DFT results

With HSE06+D3, we obtain for As1 I2 Sc3 Se2 (space group No. 71) a net magnetic moment μ of 0.00 μB/atom. Calculations on Ac1 Cs2 S4 Y1 (space group No. 10) with PBEsol yield a net magnetic moment μ of 0.00 μB/atom. Calculations on α-GaO(OH) (space group No. 62) with r2SCAN+rVV10 yield a net magnetic moment μ of 0.00 μB/atom. Calculations on Ba1 Ra1 S2 (space group No. 166) with HSE06 yield a net magnetic moment μ of 0.00 μB/atom. With r2SCAN, we obtain for Cs2 O3 Zr1 (space group No. 63) a net magnetic moment μ of 0.00 μB/atom. Calculations on WReO6 (space group Fm-3m) with r2SCAN yield a net magnetic moment μ of 0.00 μB/atom. With r2SCAN, we obtain for Li1 Na1 S1 (space group No. 129) a net magnetic moment μ of 0.00 μB/atom. With r2SCAN+rVV10, we obtain for RbMn2PSe (space group I4mm) a net magnetic moment μ of 0.00 μB/atom. With r2SCAN, we obtain for Bi1 O4 V1 (space group No. 31) a net magnetic moment μ of 0.00 μB/atom. With r2SCAN, we obtain for Ga1 Hg1 Se1 (space group No. 156) a net magnetic moment μ of 0.00 μB/atom. Calculations on monoclinic NbTe2 (space group No. 12) with r2SCAN yield a net magnetic moment μ of 0.00 μB/atom. With r2SCAN+rVV10, we obtain for H2 P2 Pt1 (space group No. 164) a net magnetic moment μ of 0.00 μB/atom. With r2SCAN, we obtain for wolframite-type InVO4 a net magnetic moment μ of 0.00 μB/atom. Calculations on Os1 Ta2 Tc2 Zr1 (space group No. 164) with r2SCAN yield a net magnetic moment μ of 0.00 μB/atom. Calculations on ScPO4·2H2O (space group No. 14) with r2SCAN yield a net magnetic moment μ of 0.00 μB/atom. With r2SCAN+rVV10, we obtain for Ba1 Cu1 H1 (space group No. 129) a net magnetic moment μ of 0.00 μB/atom. Calculations on double perovskite Sr2AlTaO6 (space group Fm-3m) with r2SCAN yield a net magnetic moment μ of 0.00 μB/atom. With r2SCAN, we obtain for Cs1 F4 K1 Sn1 (space group No. 62) a net magnetic moment μ of 0.00 μB/atom. With r2SCAN, we obtain for Ca1 H6 Mg1 Os1 (space group No. 216) a net magnetic moment μ of 0.00 μB/atom. Calculations on H2 K1 Pd1 (space group No. 63) with r2SCAN yield a net magnetic moment μ of 0.00 μB/atom. Calculations on Cs1 Ga1 I4 (space group No. 88) with r2SCAN+rVV10 yield a net magnetic moment μ of 0.00 μB/atom. With HSE06+D3, we obtain for Cd3 Cl6 Se2 Zr1 (space group No. 3) a net magnetic moment μ of 0.00 μB/atom. With r2SCAN, we obtain for Ge1 H1 Ti1 Zr1 (space group No. 139) a net magnetic moment μ of 0.00 μB/atom. Calculations on Be1 F3 Na1 (space group No. 14) with r2SCAN+rVV10 yield a net magnetic moment μ of 0.00 μB/atom. Calculations on SrAg (space group Cmcm) with r2SCAN yield a net magnetic moment μ of 0.00 μB/atom. Calculations on AlSBr (space group Pca21) with r2SCAN+rVV10 yield a net magnetic moment μ of 0.00 μB/atom. With r2SCAN+rVV10, we obtain for m-Li2ZrO3 a net magnetic moment μ of 0.00 μB/atom. With r2SCAN, we obtain for Be1 Co1 Si1 (space group No. 129) a net magnetic moment μ of 0.00 μB/atom. With r2SCAN+rVV10, we obtain for Al2 O6 W1 (space group No. 162) a net magnetic moment μ of 0.00 μB/atom. With r2SCAN+D4, we obtain for LiCuMoO4 (space group I-4) a net magnetic moment μ of 0.00 μB/atom. Calculations on Sc2SnB2 (space group R-3m) with r2SCAN yield a net magnetic moment μ of 0.00 μB/atom. Calculations on Ag1 La1 Te2 (space group No. 113) with r2SCAN yield a net magnetic moment μ of 0.00 μB/atom.